DFT results

## NiIr2 (P-3m1)
r2SCAN+rVV10 results
average volume per atom: 13 Å3/atom

## Sc3IrGa2AlGe2 (Amm2)
r2SCAN+SOC results
average volume per atom: 17 Å3/atom

## In2Ga2As3Sb (Amm2)
LDA results
computed band gap: 0.0 eV

## BaCu3 (R-3m)
vdW-DF-cx results
remark: doubtful
average Fermi velocity: 4.529 10⁵ m/s

## PdRh2 (P-3m1)
PBEsol results
density of states N(E) averaged over approximately EF ± 0.2 eV: 1.635 states/eV per atom
average Fermi velocity: 3.577 10⁵ m/s
orientationally averaged unscreened plasma frequency: 7.598 eV
in-plane Drude plasma frequency: 7.931 eV
c-axis unscreened plasma energy: 6.884 eV
orientationally averaged ρλ figure of merit: 4.287 10⁻¹⁶ Ω m²

## NbRu3Si2 (P4/mmm)
LDA results
remark: doubtful: it includes the strain energy of another functional's geometry
E_form: -0.6 eV per atom

## Ga2Se2Te (R-3m), at the lattice parameters of Sb2Se2Te
rVV10 results
wavenumber of the lowest-lying optical phonon at the Brillouin zone centre (negative if imaginary): -87.67 cm^-1

## Ca4Co (Pm-3m)
HSE06 results
remark: without LO-TO splitting
highest phonon wavenumber at q = 0 (without LO–TO splitting): 196 cm^-1